| Compound | System | Method | Remark | Result |
|---|---|---|---|---|
| otherwise H-passivated Si(110) surface | reaction F* + H* → HF(g) (recombinative desorption) at two top atoms that face each other across a trough (Si-F and Si-H), 1.25 nm² cell | RPBE//r2SCAN+rVV10 | not checked against measurements | energy of reaction to the separated products 2.89 eV; surface reaction energy excluding product desorption 3.03 eV; E_des of the gaseous product -0.14 eV |
| amorphous indium zinc oxide with an atomic In:Zn ratio of 5:1 | O atom (bonded to 4 In at 2.07 to 2.55 Å), defect-free, quenched sample 3 | r2SCAN with semicore states | such values missed their lab check; a learned potential made the glass | ¹⁷O quadrupole coupling constant (C_Q) 3.53 MHz |